Calculated properties

trigonal lithium scandium telluride (LiScTe2) (P-3m1), start: r²SCAN / G₀W₀@r2SCAN / smallest direct quasiparticle gap from G0W0 on top of r2SCAN 2.43 eV / Eg,dir − Eg (G0W0 on r2SCAN) 0.79 eV
tetragonal actinium niobium oxide (AcNbO4) (I4_1/a) / G₀W₀@r2SCAN / smallest direct quasiparticle gap from G0W0 on top of r2SCAN 6.71 eV / Eg,dir − Eg (G0W0 on r2SCAN) 0.01 eV